First-principles data

Y2Bi12RuO21(TeO3) (R3) | HSE | computed smallest direct gap 1.93 eV | computed band-gap energy (incl. SOC) 1.59 eV
Ra2SnO4 (I4/mmm) | HSE | computed smallest direct gap 4.30 eV | computed band-gap energy (incl. SOC) 3.86 eV | calculated density 8.71 g/cc | energy relative to the most stable decomposition products -40 meV atom⁻¹